| Compound | Case | Theory | Remark | Result |
|---|---|---|---|---|
| SiO2(101) surface (α-cristobalite) bearing 4.9 OH/nm² as single silanols | reaction O-SiCl3* + H2O → O-SiCl2(OH)* + HCl (co-reactant's ligand exchange; following O-H* + SiCl4 → O-SiCl3* + HCl; the grafted Si is bonded to one O of the surface), 1.63 nm² cell | transition-state theory on ωB97M-V//r2SCAN+rVV10 | r2SCAN+rVV10 missed its lab check on barriers; a higher saddle may lie on the way | log10 of the gas-surface reaction rate in s⁻¹ per free site at a reactant gas pressure of 1 Torr and 100 °C -1.0; log10 of the gas-surface reaction rate in s⁻¹ per free site at a reactant gas pressure of 1 Torr and 200 °C -0.8; log10 of the gas-surface reaction rate in s⁻¹ per free site at a reactant gas pressure of 1 Torr and 300 °C -0.6; log10 of the gas-surface reaction rate in s⁻¹ per free site at a reactant gas pressure of 1 Torr and 400 °C -0.5; log₁₀ of the first-order rate constant for reaction from the adsorbed state, in s⁻¹, at 100 °C 1.6; log₁₀ of the first-order rate constant for reaction from the adsorbed state, in s⁻¹, at 200 °C 3.5 |
| H-covered Si(110) surface, apart from the reacting sites | reaction SiH3Cl(g) → SiH3* + Cl* (dissociative adsorption) at two top atoms that surface each other across a trough (bare Si and bare Si), 1.25 nm² cell | transition-state theory on r2SCAN+rVV10 | this method missed its lab check on barriers | log10 of the gas-surface reaction rate in s⁻¹ per free site at a reactant gas pressure of 1 Torr and 400 °C 0.9; log10 of the gas-surface reaction rate in s⁻¹ per free site at a reactant gas pressure of 1 Torr and 600 °C 1.4; log10 of the gas-surface reaction rate in s⁻¹ per free site at a reactant gas pressure of 1 Torr and 800 °C 1.8; log10 of the gas-surface reaction rate in s⁻¹ per free site at a reactant gas pressure of 1 Torr and 1000 °C 2.0; log₁₀ of the first-order rate constant for reaction from the adsorbed state, in s⁻¹, at 400 °C 9.1; log₁₀ of the first-order rate constant for reaction from the adsorbed state, in s⁻¹, at 600 °C 9.8 |
| otherwise hydrogen-covered silicon (001)-(2×1) surface | reaction SiH3CH3(g) → SiH2CH3* + H* (dissociative adsorption) at the two atoms of one dimer (bare Ge and bare Ge), 2.36 nm² cell | transition-state theory on r2SCAN+rVV10 | this method missed its lab check on barriers | log10 of the gas-surface reaction rate in s⁻¹ per free site at a reactant gas pressure of 1 Torr and 400 °C 1.2; log10 of the gas-surface reaction rate in s⁻¹ per free site at a reactant gas pressure of 1 Torr and 600 °C 1.4; log10 of the gas-surface reaction rate in s⁻¹ per free site at a reactant gas pressure of 1 Torr and 800 °C 1.6; log10 of the gas-surface reaction rate in s⁻¹ per free site at a reactant gas pressure of 1 Torr and 1000 °C 1.7; log₁₀ of the first-order rate constant for reaction from the adsorbed state, in s⁻¹, at 400 °C 8.5; log₁₀ of the first-order rate constant for reaction from the adsorbed state, in s⁻¹, at 600 °C 9.3 |
| otherwise hydrogen-terminated 4H-SiC(000-1) surface with steps one bilayer high | reaction C2H2(g) → C2H2* (addition to dangling bonds; one C atom bonds to each site) at two neighbouring atoms of a step's edge (bare Si and bare Si), 2.62 nm² cell | transition-state theory on RPBE//r2SCAN+rVV10 | r2SCAN+rVV10 missed its lab check on barriers; a spin crossing wasn't calculated; a structure isn't fully relaxed; its electronic state is in doubt | log10 of the gas-surface reaction rate in s⁻¹ per free site at a reactant gas pressure of 1 Torr and 1100 °C 3.3; log10 of the gas-surface reaction rate in s⁻¹ per free site at a reactant gas pressure of 1 Torr and 1350 °C 3.5; log10 of the gas-surface reaction rate in s⁻¹ per free site at a reactant gas pressure of 1 Torr and 1600 °C 3.7 |